First-principles data

crystal; symmetry; system; method; remark; result
two-atom system of uncharged Co and Os in free space; -; lowest electronic state found; scalar-relativistic r2SCAN; -; "ε_HOMO(R = 0.8 Å) -4.75 eV; ε_HOMO(R = 0.9 Å) -4.65 eV; ε_HOMO(R = 1 Å) -4.52 eV; ε_HOMO(R = 1.1 Å) -3.91 eV; ε_HOMO(R = 1.2 Å) -3.96 eV; ε_HOMO(R = 1.3 Å) -4.01 eV"
underdense amorphous InGaZnO4 of density 5.53 g/cm³; -; "O atom (bonded to 1 In, 1 Ga and 2 Zn; 3.02 Å from the defect) at interstitial H (charge -1; as H on metal; nearest metals Zn at 1.8 Å, In at 1.9 Å, Zn at 2.5 Å, Ga at 2.8 Å and In at 3.1 Å)"; LAK on r2SCAN geometries; "such values missed their lab check; a learned potential made the glass; usually not the lowest form at this charge"; ¹⁷O NMR quadrupolar coupling parameter C_Q -2.12 MHz
4H-SiC; P63mc; Ga on C's site, 4H polytype, hexagonal (h) C site, charge -1, no free-carrier scattering, 1e20 defects/cm³, averaged over directions; r2SCAN + T-matrix and Boltzmann transport; "this method missed its lab check on dopants that give free carriers; the defect's scattering is probably a little low"; "phonon thermal conductivity kph at 300 K for a Casimir length of 20 nm 23.8 W/m·K; phonon thermal conductivity kph at 300 K for a Casimir length of 100 nm 48.8 W/m·K; phonon thermal conductivity kph at 300 K for a Casimir length of 1000 nm 83.3 W/m·K"
Ru; P63/mmc; Sb on Ru's site at the coherent twin boundary on (10-11); PBEsol on r2SCAN geometries; not checked against measurements; ΔE_seg (smaller-volume site in the fault plane, negative = segregation favored) -0.333 eV
B-Ta2O5; -; strontium atom occupying a tantalum lattice site; r²SCAN; -; "Bader charge on Sr for defect charge state q = +3 1.68 e; Bader charge on Sr for defect charge state q = +1 1.64 e; Bader charge on Sr for defect charge state q = -1 1.65 e; Bader charge on Sr for defect charge state q = -3 1.62 e"
TiAl; P4/mmm; bound N–vacancy pair, with the vacancy on the Ti site,; PBEsol on rescaled r2SCAN geometries; "not checked against measurements; run without spin, though r2SCAN would give the crystal moments; a site further from the vacancy may bind it more"; "log₁₀ cv for 50% N trapping at 100 °C (cv in vacancies per host atom) 0.2; log₁₀ cv for 50% N trapping at 400 °C (cv in vacancies per host atom) -0.3; log₁₀ cv for 50% N trapping at 800 °C (cv in vacancies per host atom) -0.6"
unsupported 8-cation-layer (110) slab cleaved from ferroelectric o-HfO2 (Pca21); -; polar axis c, with 3 × (O replaced by NH) on each face per 36 Å² cell; r2SCAN on r2SCAN+rVV10 geometries; "not checked against measurements; sensitive to the arrangement of H"; unsigned vacuum potential jump ΔV_vac between opposite faces 0.01 eV
gaseous Sn(HCOO)Cl; -; -; ωB97X-D3(BJ); -; net dipole moment 2.72 D
H_i near the interfaces of the Hf0.5Zr0.5O2/SiO2/Si(001) stack; -; 1.6 Å into the amorphous SiO2 from interface 1, the upper (001) face of Si against SiO2, bonded to 1 Si at charge +1, bonded to 1 Si at charge -1; HSE; one site in one model; "spin-only total magnetic moment of the supercell, charge state +1 0.00 μB; minimum bond length at the H atom (H–Si bond), charge state +1 1.474 angstrom; q_IAO(H), charge state +1 -0.14 e"
gaseous COBr2; -; name: carbonyl bromide; CCSD(T)//ωB97X-D3(BJ); -; vertical ionization potential 10.98 eV
aqueous VO(OH)2-OVO(OH)2 + HF2⁻ reaction (V–O cleavage, V2O5 cluster model); -; 3 further explicit waters, etchant at 1 mol/L, a path on which the metal first binds the new group; PBE0-D3(BJ)/SMD//B3LYP-D4; "this method missed its lab check; the change with temperature is unreliable; the metal has fewer neighbors than in many solids, so may react far more easily than its film; the metal may hold too few waters; ωB97M-V's barriers on metals are below measured ones; forms with a further bridge, which can be much lower, were left out"; log₁₀(k_TST/s⁻¹) per bond (80 °C, [etchant] = 1 M) 6.0
amorphous Si3N4 with 4.3 NH2 and 4.3 NH per nm²; -; "reaction [C11H19O2]* + RuO4 → [C11H19O2]O2RuO2* at a full inhibitor layer of 2,2,6,6-tetramethyl-3,5-heptanedione (enol) (bound by Hthd + NH2* → C11H19O2* + NH3; 1.7 per nm²), less one molecule per cell,, 1.16 nm² cell, gas at 10 Pa"; transition-state theory on optB88-vdW//r2SCAN+rVV10; "not checked against measurements; its edge-sharing tetrahedra may be unusually reactive; one patch of a glass that a learned potential made; the product can fall back, so it assumes a further step that takes 1 s; the reference layer relaxed to a lower form; the slab has a lower form; with estimated vibrations"; "common logarithm of the net per-site reaction rate in s⁻¹ at 150 °C, competition from other reactions ignored 2.0; common logarithm of the net per-site reaction rate in s⁻¹ at 250 °C, competition from other reactions ignored -0.8; common logarithm of the net per-site reaction rate in s⁻¹ at 350 °C, competition from other reactions ignored -2.7"
two-atom system of uncharged C and Cs in free space; -; lowest electronic state found, spin-unrestricted; scalar-relativistic r2SCAN; -; "expectation value of S² at a separation of 0.15 Å 0.75; expectation value of S² at a separation of 0.2 Å 0.75; expectation value of S² at a separation of 0.25 Å 0.75; expectation value of S² at a separation of 0.3 Å 0.75; expectation value of S² at a separation of 0.35 Å 0.75; expectation value of S² at a separation of 0.4 Å 0.75"
amorphous multicomponent oxide with In, Ga and Zn cations in a mole ratio of 3:1:1; -; "O atom (bonded to 2 In and 1 Ga; 3.29 Å from the defect) at an O vacancy holding two H (charge +2; as one H on metal and a hydroxyl; the missing O was bonded to 3 In and 1 Ga; nearest metals Ga at 1.7 Å, In at 2.3 Å, In at 2.6 Å, In at 2.9 Å and In at 3.3 Å)"; LAK on r2SCAN geometries; "such values missed their lab check; a learned potential made the glass"; ¹⁷O NMR quadrupolar coupling parameter C_Q 5.42 MHz
amorphous multicomponent oxide with In, Ga and Zn cations in a mole ratio of 2:1:2; -; "O atom (bonded to 3 In and 1 Ga; 3.00 Å from the defect) at an O vacancy (charge +2; the missing O was bonded to 2 In, 1 Ga and 1 Zn; nearest metals Zn at 2.0 Å, Ga at 2.4 Å, In at 2.4 Å, In at 2.4 Å and Zn at 3.2 Å)"; r²SCAN; "not checked against measurements; a learned potential made the glass; includes a lasting rearrangement of the glass; without the cell's charged background, about 0.2 eV higher per unit of positive charge; with the core hole its sign may differ"; "O 1s binding energy shift in the initial-state approximation, relative to the O mean in the pristine film 0.35 eV; initial-state ΔBE(O 1s) vs. the same atom without the defect 0.22 eV"
SiCl3OC(CH3)(CHC(CH3)(O))/CoSi2(110) (Co/Si termination); -; -; RPBE//rev-vdW-DF2; "the same calculation in rev-vdW-DF2 missed its lab check; a lower, chelated state may have been missed"; "chemisorption or physisorption energy (negative if bound) 0.14 eV; ΔEf (references: CH4(g), H2O(g), SiH4(g), HCl(g), H2(g)) 4.19 eV"
F on O's site in amorphous In2O3; -; mean over sites, Fermi level at the conduction band minimum, against ½F2 and ½O2; HSE06 (relaxed in HSE06); "a learned potential made the glass; not checked against measurements; some sites trap no further electrons"; formation energy of the defect in the +1 charge state -1.50 eV
reaction TeF3⁺(g) → TeF2(g) + F⁺(g); -; -; ωB97M-V//ωB97X-D3(BJ); not checked against measurements; fragmentation energy at 0 K 12.16 eV
SiCl3N(CH3)2 adsorbed on Si-terminated Mo5Si3(110); -; -; r2SCAN+rVV10//rev-vdW-DF2; the same calculation in rev-vdW-DF2 missed its lab check on binding energies; "Gibbs adsorption energy within the harmonic approximation at 200 °C and 10 Pa 0.73 eV; Gibbs adsorption energy within the harmonic approximation at 300 °C and 10 Pa 0.99 eV; Gibbs adsorption energy within the harmonic approximation at 400 °C and 10 Pa 1.26 eV"
ZrO2:Ga,Nb (3.12 and 3.12 cat%, respectively) in the monoclinic P21/c phase; -; stress-free, one quasi-random Zr30GaNbO64 cell; r2SCAN+rVV10; -; "angle between the a and c axes of the monoclinic cell (β) 99.0 °; volume per cation site 34.84 Å³"
gaseous BHI; -; name: hydridoiodoboron; ωB97X-D3(BJ); -; energy of zero-point vibrations 0.254 eV
overall reaction IrF6(g) + (3/2) Al(CH3)3(g) = IrAl(s) + (1/2) AlF3(g) + (9/2) CH3F(g); -; -; ωB97M(2) with measured sublimation enthalpies and rev-vdW-DF2's formation energy of the solid; the same calculation in ωB97M-V missed its lab check; reaction enthalpy ΔH at T = 298 K -8.25 eV
Co_i in a-SiCN:H ([H] = 39 at.%); -; charge +1, Fermi level at mid-gap, mean over cells' lowest sites; r2SCAN+rVV10 on r2SCAN geometries; "not checked against measurements; the glass is a bond-switching model; the glass settled further in some cells"; "solution energy with respect to elemental bulk Co 2.29 eV; E_sol (ref. free Co atom) -2.60 eV"
gaseous SiF(SH); -; name: fluoro(sulfanyl)silicon; ωB97M-V//ωB97X-D3(BJ); not checked against measurements; "vertical ionization potential 9.67 eV; AIE 9.42 eV; EA_v 0.18 eV; adiabatic electron affinity 0.50 eV; anion vertical detachment energy 1.00 eV"